HSE06 on r2SCAN geometries predicts that SnO2 (P42/mnm) doped on the Sn site at an atomic ratio Mo/(Mo+Sn) of 6.25% (1.7×10²¹ cm⁻³) (periodic array of neutral dopants, at the undoped r2SCAN lattice, no spin-orbit coupling) (remark: not checked against measurements) has a calculated mean energy of the second-lowest majority-spin impurity band in the gap (above the valence band edge) of 2.12 eV, a calculated bottom of the second-lowest majority-spin impurity band in the gap (above the valence band edge) of 2.10 eV, a calculated top of the second-lowest majority-spin impurity band in the gap (above the valence band edge) of 2.18 eV, a filling of the second-lowest majority-spin impurity band in the gap of 100 %, a share on Mo of the second-lowest majority-spin impurity band in the gap of 70 % and a 2nd-lowest majority-spin in-gap IB weight on Mo's neighbors of 21 %.
HSE06 on r2SCAN geometries predicts that the P63mc phase of GaN incorporating 2.7×10²¹ Ge atoms per cm³ in place of 6.25% of its N atoms (periodic array of neutral dopants, at the undoped r2SCAN lattice, no spin-orbit coupling) (remark: not checked against measurements; the valence band edge is ill-defined) has a calculated mean energy of the second-lowest majority-spin impurity band in the gap (above the valence band edge) of 0.93 eV, a calculated bottom of the second-lowest majority-spin impurity band in the gap (above the valence band edge) of 0.67 eV, a calculated top of the second-lowest majority-spin impurity band in the gap (above the valence band edge) of 2.07 eV, a filling of the second-lowest majority-spin impurity band in the gap of 94 %, a share on Ge of the second-lowest majority-spin impurity band in the gap of 32 % and a 2nd-lowest majority-spin in-gap IB weight on Ge's neighbors of 26 %.
r2SCAN gives 4H-SiC:Al (P63mc, [Al] = 3.0×10²¹ cm⁻³, 6.25% of C sites) (periodic array of neutral dopants, site beside 4 Si (hexagonal), at the undoped r2SCAN lattice, site symmetry 3m, no spin-orbit coupling) (remark: not checked against measurements; another form is close in energy, and other methods may prefer it) a calculated mean energy of the second-lowest majority-spin impurity band in the gap (above the valence band edge) of 1.42 eV, a calculated bottom of the second-lowest majority-spin impurity band in the gap (above the valence band edge) of 0.98 eV, a calculated top of the second-lowest majority-spin impurity band in the gap (above the valence band edge) of 2.66 eV, a filling of the second-lowest majority-spin impurity band in the gap of 97 %, a share on Al of the second-lowest majority-spin impurity band in the gap of 22 % and a 2nd-lowest majority-spin in-gap IB weight on Al's neighbors of 33 %.
r2SCAN gives 3C-SiC:In (F-43m, 1.56% of C sites, [In] = 7.6×10²⁰ cm⁻³) (periodic array of neutral dopants, at the undoped r2SCAN lattice, no spin-orbit coupling) (remark: not checked against measurements) a calculated mean energy of the second-lowest majority-spin impurity band in the gap (above the valence band edge) of 1.46 eV, a calculated bottom of the second-lowest majority-spin impurity band in the gap (above the valence band edge) of 1.30 eV, a calculated top of the second-lowest majority-spin impurity band in the gap (above the valence band edge) of 1.63 eV, a filling of the second-lowest majority-spin impurity band in the gap of 100 %, a share on In of the second-lowest majority-spin impurity band in the gap of 31 % and a 2nd-lowest majority-spin in-gap IB weight on In's neighbors of 24 %.